Compound, Symmetry, Method, Harmonic mean of the directional hole effective masses [m_0]
LaTl5Te4, C2/m, N12, 0.551